Within LAK on r²SCAN geometries, Al-substituted Ge (Fd-3m, dopant site fraction 3.12%, dopant density 1.4×10²¹ cm⁻³) (periodic array of neutral dopants, at the undoped r2SCAN lattice, no spin-orbit coupling, conduction band edge taken at L) (remark: the same calculation in HSE06 missed its lab check) is found to have a calculated bandgap shift of the undoped host with the same number of holes and a uniform compensating background of 0.007 eV, an optical band gap widening (undoped host, same hole concentration, jellium background) of 0.881 eV, a hole optical effective mass (undoped host, same hole concentration, jellium background) of 0.329 m₀ and an unscreened plasmon energy of the undoped host at matched hole density in a homogeneous neutralizing background of 2.39 eV.

Within r2SCAN, β-Ga2O3 (space group C2/m) doped with 1.6×10²¹ cm⁻³ Si (4.17% substitution on the Ga sublattice) (periodic array of neutral dopants, site beside 4 O, at the undoped r2SCAN lattice, site symmetry m, no spin-orbit coupling) (remark: the same calculation in HSE06 missed its lab check) is found to have a calculated Δ(E_C − E_V) of the pristine host with the same density n of jellium-compensated electrons of -0.020 eV, an absorption-edge blueshift for the pristine host with as many added electrons and a uniform compensating background of 1.356 eV, an optical effective mass of the undoped host with the same number of electrons added in a jellium background of 0.483 m₀ and an unscreened plasma energy ħω_p of the undoped host at the same electron density in jellium of 2.13 eV.

hexagonal ZnO (P63mc) with La substituting for 6.25% of the Zn atoms (2.6×10²¹ cm⁻³) (periodic array of neutral dopants, at the undoped r2SCAN lattice, no spin-orbit coupling) was studied in r2SCAN (remark: the same calculation in HSE06 missed its lab check), where its calculated Δ(E_C − E_V) of the pristine host with the same density n of jellium-compensated electrons equals -0.057 eV, its absorption-edge blueshift for the pristine host with as many added electrons and a uniform compensating background equals 1.958 eV, its optical effective mass of the undoped host with the same number of electrons added in a jellium background equals 0.583 m₀ and its unscreened plasma energy ħω_p of the undoped host at the same electron density in jellium equals 2.50 eV.

Nb-doped InGaZnO4 (R3m, 25% of Zn sites substituted, 3.1×10²¹ cm⁻³) (crystal with Ga and Zn in separate layers, periodic array of neutral dopants, at the undoped r2SCAN lattice, no spin-orbit coupling) was studied in TASK on r²SCAN geometries (remark: the same calculation in HSE06 missed its lab check), where its calculated Δ(E_C − E_V) of the pristine host with the same density n of jellium-compensated electrons equals -0.074 eV, its absorption-edge blueshift for the pristine host with as many added electrons and a uniform compensating background equals 1.866 eV, its optical effective mass of the undoped host with the same number of electrons added in a jellium background equals 0.649 m₀ and its unscreened plasma energy ħω_p of the undoped host at the same electron density in jellium equals 2.55 eV.

hydrogen-doped β-Ga2O3 (C2/m) at a doping level of 6.3×10²⁰ cm⁻³ (1.11% of the oxygen sites) (periodic array of neutral dopants, site beside 3 Ga (1 of them tetrahedral), at the undoped r2SCAN lattice, site symmetry m, no spin-orbit coupling) was studied in r2SCAN (remark: the same calculation in HSE06 missed its lab check; another form is close in energy, and other methods may prefer it), where its calculated Δ(E_C − E_V) of the pristine host with the same density n of jellium-compensated electrons equals -0.008 eV, its absorption-edge blueshift for the pristine host with as many added electrons and a uniform compensating background equals 0.840 eV, its optical effective mass of the undoped host with the same number of electrons added in a jellium background equals 0.389 m₀ and its unscreened plasma energy ħω_p of the undoped host at the same electron density in jellium equals 1.50 eV.

Within LAK on r²SCAN geometries, hexagonal ZnO (P63mc) with I substituting for 2.78% of the O atoms (1.2×10²¹ cm⁻³) (periodic array of neutral dopants, at the undoped r2SCAN lattice, no spin-orbit coupling) (remark: the same calculation in HSE06 missed its lab check) is found to have a calculated Δ(E_C − E_V) of the pristine host with the same density n of jellium-compensated electrons of -0.009 eV, an absorption-edge blueshift for the pristine host with as many added electrons and a uniform compensating background of 1.313 eV, an optical effective mass of the undoped host with the same number of electrons added in a jellium background of 0.469 m₀ and an unscreened plasma energy ħω_p of the undoped host at the same electron density in jellium of 1.86 eV.

Si3Ge (P-4m2) with Ga on 2.08% of the Ge sites (2.5×10²⁰ cm⁻³) (ordered alloy, periodic array of neutral dopants, at the undoped r2SCAN lattice, no spin-orbit coupling) was studied in TASK on r²SCAN geometries (remark: the same calculation in HSE06 missed its lab check), where its calculated bandgap shift of the undoped host with the same number of holes and a uniform compensating background equals 0.006 eV, its hole optical effective mass (undoped host, same hole concentration, jellium background) equals 0.287 m₀ and its unscreened plasmon energy of the undoped host at matched hole density in a homogeneous neutralizing background equals 1.10 eV.

Te-substituted 3C-SiC (F-43m) at a doping level of 1.8×10²¹ atoms/cm³ (3.7% of C lattice positions) (periodic array of neutral dopants, at the undoped r2SCAN lattice, no spin-orbit coupling) was studied in HSE06 on r²SCAN geometries (remark: this method missed its lab check), where its calculated Δ(E_C − E_V) of the pristine host with the same density n of jellium-compensated electrons equals -0.120 eV, its optical effective mass of the undoped host with the same number of electrons added in a jellium background equals 0.402 m₀ and its unscreened plasma energy ħω_p of the undoped host at the same electron density in jellium equals 3.51 eV.

In-doped Si3Ge (P-4m2, 2.08% of Ge sites substituted, 2.5×10²⁰ cm⁻³) (ordered alloy, periodic array of neutral dopants, at the undoped r2SCAN lattice, no spin-orbit coupling) was studied in LAK on r²SCAN geometries (remark: the same calculation in HSE06 missed its lab check), where its calculated bandgap shift of the undoped host with the same number of holes and a uniform compensating background equals 0.005 eV, its hole optical effective mass (undoped host, same hole concentration, jellium background) equals 0.331 m₀ and its unscreened plasmon energy of the undoped host at matched hole density in a homogeneous neutralizing background equals 1.02 eV.

Within LAK on r²SCAN geometries, GaAs (F-43m) with Ge on 3.7% of the As sites (8.1×10²⁰ cm⁻³) (periodic array of neutral dopants, at the undoped r2SCAN lattice, no spin-orbit coupling) (remark: the same calculation in HSE06 missed its lab check) is found to have a calculated bandgap shift of the undoped host with the same number of holes and a uniform compensating background of 0.000 eV, an optical band gap widening (undoped host, same hole concentration, jellium background) of 0.453 eV, a hole optical effective mass (undoped host, same hole concentration, jellium background) of 0.433 m₀ and an unscreened plasmon energy of the undoped host at matched hole density in a homogeneous neutralizing background of 1.61 eV.

hexagonal ZnO (P63mc) with Sc substituting for 2.78% of the Zn atoms (1.2×10²¹ cm⁻³) (periodic array of neutral dopants, at the undoped r2SCAN lattice, no spin-orbit coupling) was studied in TASK on r²SCAN geometries (remark: the same calculation in HSE06 missed its lab check), where its calculated Δ(E_C − E_V) of the pristine host with the same density n of jellium-compensated electrons equals -0.068 eV, its absorption-edge blueshift for the pristine host with as many added electrons and a uniform compensating background equals 1.225 eV, its optical effective mass of the undoped host with the same number of electrons added in a jellium background equals 0.458 m₀ and its unscreened plasma energy ħω_p of the undoped host at the same electron density in jellium equals 1.88 eV.

Within TASK on r²SCAN geometries, Te-substituted Ge (Fd-3m, dopant site fraction 3.12%, dopant density 1.4×10²¹ cm⁻³) (periodic array of neutral dopants, at the undoped r2SCAN lattice, no spin-orbit coupling, conduction band edge taken at L) (remark: the same calculation in HSE06 missed its lab check; the band edge that is followed isn't the host's outermost in this method) is found to have a calculated Δ(E_C − E_V) of the pristine host with the same density n of jellium-compensated electrons of -0.046 eV.

Within HSE06 on r²SCAN geometries, bulk InAs (F-43m) in which Be substitutes for 6.25% of the In (N_Be = 1.1×10²¹ cm⁻³) (periodic array of neutral dopants, at the undoped r2SCAN+rVV10 lattice, no spin-orbit coupling) (remark: this method missed its lab check) is found to have a calculated bandgap shift of the undoped host with the same number of holes and a uniform compensating background of -0.011 eV, an optical band gap widening (undoped host, same hole concentration, jellium background) of 0.585 eV, a hole optical effective mass (undoped host, same hole concentration, jellium background) of 0.478 m₀ and an unscreened plasmon energy of the undoped host at matched hole density in a homogeneous neutralizing background of 1.79 eV.

Sb-doped InGaZnO4 (R3m, 11.1% of Zn sites substituted, 1.4×10²¹ cm⁻³) (crystal with Ga and Zn in separate layers, periodic array of neutral dopants, at the undoped r2SCAN lattice, no spin-orbit coupling) was studied in r2SCAN (remark: the same calculation in HSE06 missed its lab check), where its calculated Δ(E_C − E_V) of the pristine host with the same density n of jellium-compensated electrons equals -0.002 eV, its absorption-edge blueshift for the pristine host with as many added electrons and a uniform compensating background equals 1.355 eV, its optical effective mass of the undoped host with the same number of electrons added in a jellium background equals 0.465 m₀ and its unscreened plasma energy ħω_p of the undoped host at the same electron density in jellium equals 2.01 eV.

Hf-doped InGaZnO4 (R3m, 6.25% of Ga sites, 7.7×10²⁰ cm⁻³) (crystal with Ga and Zn in separate layers, periodic array of neutral dopants, at the undoped r2SCAN lattice, no spin-orbit coupling) was studied in TASK on r²SCAN geometries (remark: the same calculation in HSE06 missed its lab check), where its calculated Δ(E_C − E_V) of the pristine host with the same density n of jellium-compensated electrons equals -0.023 eV, its absorption-edge blueshift for the pristine host with as many added electrons and a uniform compensating background equals 0.906 eV, its optical effective mass of the undoped host with the same number of electrons added in a jellium background equals 0.399 m₀ and its unscreened plasma energy ħω_p of the undoped host at the same electron density in jellium equals 1.63 eV.

Within r2SCAN, 4H-SiC (P63mc) with N on 1.56% of the C sites (7.6×10²⁰ cm⁻³) (periodic array of neutral dopants, site beside 4 Si (quasi-cubic), at the undoped r2SCAN lattice, site symmetry 3m, no spin-orbit coupling) (remark: the same calculation in HSE06 missed its lab check; another form is close in energy, and other methods may prefer it) is found to have a calculated Δ(E_C − E_V) of the pristine host with the same density n of jellium-compensated electrons of -0.006 eV, an optical effective mass of the undoped host with the same number of electrons added in a jellium background of 0.420 m₀ and an unscreened plasma energy ħω_p of the undoped host at the same electron density in jellium of 1.58 eV.

hexagonal ZnO (P63mc) with Mo substituting for 2.78% of the Zn atoms (1.2×10²¹ cm⁻³) (periodic array of neutral dopants, at the undoped r2SCAN lattice, site symmetry 3m, no spin-orbit coupling) was studied in LAK on r²SCAN geometries (remark: the same calculation in HSE06 missed its lab check), where its calculated Δ(E_C − E_V) of the pristine host with the same density n of jellium-compensated electrons equals -0.022 eV, its absorption-edge blueshift for the pristine host with as many added electrons and a uniform compensating background equals 1.842 eV, its optical effective mass of the undoped host with the same number of electrons added in a jellium background equals 0.561 m₀ and its unscreened plasma energy ħω_p of the undoped host at the same electron density in jellium equals 2.41 eV.

Within TASK on r²SCAN+rVV10 geometries, Nb-doped 2H-WS2 (P63/mmc, 12.5% of W sites substituted, 2.3×10²¹ cm⁻³) (bulk layered crystal, periodic array of neutral dopants, at the undoped r2SCAN+rVV10 lattice, no spin-orbit coupling) (remark: the same calculation in HSE06 missed its lab check) is found to have a calculated bandgap shift of the undoped host with the same number of holes and a uniform compensating background of 0.011 eV, a hole optical effective mass (undoped host, same hole concentration, jellium background) of 0.839 m₀ and an unscreened plasmon energy of the undoped host at matched hole density in a homogeneous neutralizing background of 1.94 eV.

SnO2 (P42/mnm) with P on 6.25% of the Sn sites (1.7×10²¹ cm⁻³) (periodic array of neutral dopants, at the undoped r2SCAN lattice, no spin-orbit coupling) was studied in LAK on r²SCAN geometries (remark: the same calculation in HSE06 missed its lab check), where its calculated Δ(E_C − E_V) of the pristine host with the same density n of jellium-compensated electrons equals -0.004 eV, its absorption-edge blueshift for the pristine host with as many added electrons and a uniform compensating background equals 1.777 eV, its optical effective mass of the undoped host with the same number of electrons added in a jellium background equals 0.453 m₀ and its unscreened plasma energy ħω_p of the undoped host at the same electron density in jellium equals 2.29 eV.

Within HSE06 on r²SCAN geometries, heavily doped InP (F-43m) with 3.12% substitution of P by C ([C] = 6.1×10²⁰ cm⁻³) (periodic array of neutral dopants, at the undoped r2SCAN+rVV10 lattice, no spin-orbit coupling) (remark: this method missed its lab check) is found to have a calculated bandgap shift of the undoped host with the same number of holes and a uniform compensating background of -0.007 eV, an optical band gap widening (undoped host, same hole concentration, jellium background) of 0.332 eV, a hole optical effective mass (undoped host, same hole concentration, jellium background) of 0.495 m₀ and an unscreened plasmon energy of the undoped host at matched hole density in a homogeneous neutralizing background of 1.31 eV.

Nb-doped 2H-MoSe2 (P63/mmc, 12.5% of Mo sites substituted, 2.0×10²¹ cm⁻³) (bulk layered crystal, periodic array of neutral dopants, at the undoped r2SCAN+rVV10 lattice, no spin-orbit coupling) was studied in LAK on r²SCAN+rVV10 geometries (remark: the same calculation in HSE06 missed its lab check), where its calculated bandgap shift of the undoped host with the same number of holes and a uniform compensating background equals 0.002 eV.